{"formula": "bare alpha-Al2O3 (0001)", "case": "surface Al atom (bonded to 3 O, and to C of the adsorbate; 0.3 Å above the adsorbate-free surface's top heavy atom) beside intact adsorbed Pt(MeCp)Me3, surface coverage 0.73 nm⁻²", "xc": "r2SCAN+rVV10", "Al-O bond length (min) [Å]": 1.71, "longest Al–O bond length [Å]": 1.72, "Al–C(ads) bond length [Å]": 2.20}